Computed values

Mg6RhPd (space group I4/mmm) by r²SCAN => imaginary part of the interband dielectric function at 3 eV 8.2, imaginary part of the interband dielectric function at 5 eV 2.8
orthorhombic SrAg10Al2 (space group Fmmm) by r²SCAN => imaginary part of the interband dielectric function at 0.5 eV 102, imaginary part of the interband dielectric function at 0.75 eV 73, imaginary part of the interband dielectric function at 1 eV 54, imaginary part of the interband dielectric function at 1.25 eV 35, imaginary part of the interband dielectric function at 1.5 eV 25, imaginary part of the interband dielectric function at 2 eV 11
Sc6AsSe5 (space group C2/m) by r²SCAN => imaginary part of the interband dielectric function at 0.5 eV 91, imaginary part of the interband dielectric function at 0.75 eV 18, imaginary part of the interband dielectric function at 1 eV 7.3, imaginary part of the interband dielectric function at 1.25 eV 4.4, imaginary part of the interband dielectric function at 1.5 eV 3.4, imaginary part of the interband dielectric function at 2 eV 2.5
PdInGa (space group Pnma) by r²SCAN => imaginary part of the interband dielectric function at 0.5 eV 132, imaginary part of the interband dielectric function at 0.75 eV 78, imaginary part of the interband dielectric function at 1 eV 45, imaginary part of the interband dielectric function at 1.25 eV 30, imaginary part of the interband dielectric function at 1.5 eV 21, imaginary part of the interband dielectric function at 2 eV 16
orthorhombic BaSrSi2 (space group Pmc2_1) by r²SCAN => imaginary part of the interband dielectric function at 3 eV 14, imaginary part of the interband dielectric function at 5 eV 6.4
Pd3Ag4Au (space group Immm) by r²SCAN => imaginary part of the interband dielectric function at 3 eV 8.4, imaginary part of the interband dielectric function at 5 eV 4.2
RhPd4Al5 (space group P4/mmm) by r²SCAN => imaginary part of the interband dielectric function at 3 eV 7.4, imaginary part of the interband dielectric function at 5 eV 5.2
trigonal Bi4AuTe7 (space group P-3m1) by r2SCAN+rVV10 => imaginary part of the interband dielectric function at 3 eV 20, imaginary part of the interband dielectric function at 5 eV 2.7
hexagonal Ti3Ni2RhGa3 (space group P-62m) by r²SCAN => imaginary part of the interband dielectric function at 0.5 eV 29, imaginary part of the interband dielectric function at 0.75 eV 28, imaginary part of the interband dielectric function at 1 eV 30, imaginary part of the interband dielectric function at 1.25 eV 23, imaginary part of the interband dielectric function at 1.5 eV 25, imaginary part of the interband dielectric function at 2 eV 31
tetragonal Sr2AgIn4Ga3 (space group P-4m2) by r²SCAN => imaginary part of the interband dielectric function at 3 eV 17, imaginary part of the interband dielectric function at 5 eV 4.4
trigonal Mo2TeSeS2 (space group P3m1) by r2SCAN+rVV10 => imaginary part of the interband dielectric function at 3 eV 14, imaginary part of the interband dielectric function at 5 eV 14
monoclinic La2PdGe2 (space group C2/m) by r²SCAN => imaginary part of the interband dielectric function at 0.5 eV 37, imaginary part of the interband dielectric function at 0.75 eV 26, imaginary part of the interband dielectric function at 1 eV 19, imaginary part of the interband dielectric function at 1.25 eV 18, imaginary part of the interband dielectric function at 1.5 eV 17, imaginary part of the interband dielectric function at 2 eV 17